rev-vdW-DF2 predicts that an adlayer of iPr-dad on Co(0001) (1.33 nm² cell, iPr-dad: 1,4-diisopropyl-1,4-diazabutadiene) (remark: not checked against measurements) has a ΔE_ads per adsorbate (mean, 0.8 nm^-2, negative = exothermic) of -2.62 eV, a ΔE_ads per adsorbate (mean, 1.5 nm^-2, negative = exothermic) of -2.54 eV and a ΔE_ads per adsorbate (mean, 2.3 nm^-2, negative = exothermic) of -1.96 eV.
optB88-vdW//r²SCAN+rVV10 predicts that the reaction AlCl3 → AlCl2* + Cl* at a full inhibitor layer of (dimethylamino)trimethylsilane (bound by SiMe3(NMe2) → SiC5H14N* + ½ H2; 2.0 per nm²) on bare W(110) (1.48 nm² cell) (remark: not checked against measurements; other bonds change too; the inhibitors move aside, over an unknown barrier) has a ΔE, separated reactants → adsorbed products of -2.09 eV.
transition-state theory on rev-vdW-DF2//r²SCAN+rVV10 predicts that the reaction Ru(tmm)(CO)3 → Ru(tmm)(CO)2* + CO (Ru(tmm)(CO)3 = tricarbonyl(trimethylenemethane)ruthenium) at a full inhibitor layer of butyl(dimethylamino)dimethylsilane (bound by SiMe2(nBu)(NMe2) + H* → SiC6H15* + C2H7N; 2.1 per nm²), less one molecule per cell, on amorphous SiO₂ with 4.1 OH per 100 Å² of surface (1.45 nm² cell, gas at 10 Pa) (remark: not checked against measurements; one patch of a glass that a learned potential made; the slab has a lower form; with estimated vibrations) has a log10(r_net / s⁻¹) per site at 150 °C, competing reactions neglected of -16.6, a log10(r_net / s⁻¹) per site at 250 °C, competing reactions neglected of -13.7 and a log10(r_net / s⁻¹) per site at 350 °C, competing reactions neglected of -11.8.
harmonic transition-state theory on rev-vdW-DF2 predicts that SiH₃F_ads → SiH₃_ads + F_ads on silicon-terminated Mo₅Si₃(110) (remark: this method missed its lab check on barriers; it probably has a faster way to split) has a log10 of the forward rate constant in s⁻¹ at 200 °C of 0.2, a log10 of the forward rate constant in s⁻¹ at 300 °C of 2.4, a log10 of the forward rate constant in s⁻¹ at 400 °C of 3.9, a log10 of the reverse reaction rate per site in s⁻¹ at unit coverages and 300 °C of 1.3 and a common logarithm of the reaction probability per molecule striking the surface from the gas at 300 °C of -3.4.
r2SCAN predicts that the C40 VSi2(0001) / 7 atomic planes of N-terminated rock-salt TiN(111) / C40 VSi2(0001) junction (listed from the bottom up, matched at 3:7:3 surface cells, strained by up to 0.6%, each crystal's close-packed rows turned from the last one's by 18° then 18°) (remark: this method missed its lab check; an idealized interface; a lower structure may exist) has a Wa, TiN/overlying VSi₂ interface of 2.65 J m-2.
CCSD(T)//ωB97X-D3(BJ) gives dissociative ionization of gas-phase NbF₃ by electron impact to give NbF₂⁺ + F + 2e⁻ (remark: not checked against measurements; a ground state's spin is unsure) an Eth (thermochemical, 0 K) of 13.82 eV.
B3LYP-D4/C-PCM with 12 explicit outer waters gives aqueous-phase [HfF(OH)₂(H₂O)₄]+ (pentagonal bipyramidal, singlet) a mean bond length ⟨Hf–F⟩ of 2.033 angstrom, a mean hafnium–oxygen distance for coordinated OH⁻ of 2.071 angstrom, an average Hf–Ow bond distance of 2.255 angstrom, a total number of HBs donated to the outer solvating waters of 9 and a H-bond count with outer waters (solute as acceptor) of 4.
r2SCAN gives AlN [P63mc] (wurtzite structure, under a constant hydrostatic pressure of 4 GPa, in tension along [2-1-10], other stresses relaxed, stress and strain counted from the hydrostatic state) a volume change at 1% tensile strain of 0.5 %, a volume change at 2.5% tensile strain of 1.1 %, a volume change at 5% tensile strain of 2.1 %, a volume change at 7.5% tensile strain of 2.9 %, a volume change at 10% tensile strain of 3.4 % and a volume change at 12.5% tensile strain of 3.6 %.
r2SCAN gives an O-on-N substitution (O_{N}) in β-trisilicon tetranitride (charge +1, C3h symmetry) an average O–Si bond length over 3 bonds to the defect O of 1.800 angstrom and a total spin magnetic moment of 0 Bohr magnetons.
ωB97M-V//r²SCAN+rVV10 predicts that the etch step (*Si)SiBr3 → *SiBr + SiBr2(g) (SiBr2 leaving) on Si(111) with every top Si atom bearing a single H (1.15 nm² cell) (remark: not checked against measurements) has a ΔEr for forming the adsorbed products, before they desorb of 1.30 eV.
r²SCAN+rVV10 predicts that orthorhombic HfO₂ (space group Pbca, antipolar) (clamped to the polar phase's (001) plane at +3% biaxial strain, in its own lowest orientation) (remark: not checked against measurements) has a ΔE vs. polar Pca21 film of -30.4 meV per formula unit.
PBE0-D3(BJ)//ωB97X-D3(BJ) gives the gas-phase dissociative ionization e⁻ + EtPO3H2 → CH3CHP(O)(OH)2 + H⁺ + 2 e⁻ (parent molecule: ethylphosphonic acid) (remark: not checked against measurements) an Eth (thermochemical, 0 K) of 17.68 eV.